DFT results

With HSE06, we obtain for a (10-11) thin film of Ta2W3Mo2 (about 11 Å thick (on the ordered crystal's own axes), with Nb for the outermost Ta) a computed band gap Eg of 0.0 eV.
With HSE12+SOC, we obtain for Fr5HF4 [I4/m] a computed band gap Eg of 4.0 eV.
With HSE06, we obtain for the RuNiCuAl2(100) surface [I4mm, No. 107] (8.9 Å film) a computed band gap Eg of 0.0 eV.
With HISS, we obtain for Ra2AsI [R-3m, No. 166] a computed band gap Eg of 2.1 eV.